r2SCAN predicts that neutral interstitial beryllium (Be_i) in BeCdSe2 (P-4m2) (simulation box of 32 atoms) has a max. displacement of host atoms of 2.610 Å. r2SCAN predicts that neutral interstitial argon (Ar_i) in Ag14InSn (P4/mmm) (simulation box of 32 atoms) has a max. displacement of host atoms of 0.827 Å. r2SCAN gives a neutral Sn interstitial in GeSi6C6Sn (Cm) (28-atom cell) a max. displacement of host atoms of 1.683 Å. r²SCAN+D3(BJ) gives a neutral sulfur antisite on the selenium site (SSe) (site 2 of 3) in Ta2Mo2S5Se3 (P3m1) (simulation box of 48 atoms) (remark: doubtful: the cells may differ in a second way, such as a distortion that only some of them made, so their differences needn't come from the stated change) a max. displacement of host atoms of 0.063 Å. r2SCAN predicts that neutral interstitial fluorine (F_i) in CrAuF6 (R-3) (simulation box of 32 atoms) has a max. displacement of host atoms of 1.075 Å. r²SCAN+D3(BJ) gives a neutral Sb interstitial in SbSI (C2/m) (36-atom cell) a max. displacement of host atoms of 0.828 Å. HSE06 predicts that a neutral Se interstitial in AgInSe2O8 (C2/m) (36-atom cell) has a max. displacement of host atoms of 1.266 Å. r2SCAN predicts that neutral interstitial barium (Ba_i) in Ba3CaTe4 (P2/c) (simulation box of 32 atoms) has a max. displacement of host atoms of 2.964 Å. r2SCAN gives a neutral lanthanum antisite on the gallium site (LaGa) in La2Ga2Sn (P4/mbm) (simulation box of 30 atoms) a max. displacement of host atoms of 0.346 Å. r2SCAN gives a neutral Xe interstitial in Sr2Cu4GaSn3 (P-4m2) (30-atom cell) a max. displacement of host atoms of 2.481 Å. r2SCAN gives neutral interstitial tungsten (W_i) in hP16-tungsten triboride (simulation box of 48 atoms) a max. displacement of host atoms of 0.088 Å. r2SCAN gives neutral interstitial hydrogen (H_i) in Ag8Ga (I4/mmm) (simulation box of 27 atoms) a max. displacement of host atoms of 0.055 Å. r2SCAN predicts that neutral interstitial nickel (Ni_i) in nickel (Ni) (R-3m) (simulation box of 27 atoms) (remark: doubtful: the result may have an error that comes from the set-up or the analysis) has a max. displacement of host atoms of 1.605 Å. r2SCAN gives neutral interstitial francium (Fr_i) in Fr2NaInBr6 (Fm-3m) (simulation box of 30 atoms) a max. displacement of host atoms of 0.641 Å. r2SCAN gives a neutral vacant titanium site (Va_Ti) in TiV5Sn2 (P-4m2) (simulation box of 32 atoms) a max. displacement of host atoms of 0.137 Å. r2SCAN gives neutral interstitial hydrogen (H_i) in Na2RhF6 (P-31m) (simulation box of 27 atoms) a max. displacement of host atoms of 0.414 Å. r2SCAN predicts that neutral interstitial arsenic (As_i) in FeZrAs2 (P4/nmm) (simulation box of 32 atoms) has a max. displacement of host atoms of 1.131 Å. r2SCAN gives neutral interstitial copper (Cu_i) in Ca2Pt7CuP3 (I-4m2) (simulation box of 26 atoms) a max. displacement of host atoms of 0.167 Å. HSE06 predicts that neutral interstitial lithium (Li_i) in Li2MnF5 (C2/c) (simulation box of 32 atoms) has a max. displacement of host atoms of 0.442 Å. r2SCAN predicts that neutral interstitial palladium (Pd_i) in Cs2IrPdO6 (P-3m1) (simulation box of 30 atoms) (remark: not the ground state) has a max. displacement of host atoms of 0.674 Å. r2SCAN predicts that neutral interstitial boron (B_i) in CoGa5 (I4/mcm) (simulation box of 24 atoms) has a max. displacement of host atoms of 0.213 Å. r2SCAN predicts that neutral interstitial molybdenum (Mo_i) in MoSiC2 (R3m) (simulation box of 32 atoms) has a max. displacement of host atoms of 1.444 Å. HSE06 predicts that neutral interstitial hydrogen (H_i) in TaNbO5 (Cc) (simulation box of 28 atoms) has a max. displacement of host atoms of 0.619 Å. r2SCAN predicts that a neutral H interstitial in Y3PtGa3 (P-1) (28-atom cell) has a max. displacement of host atoms of 0.133 Å.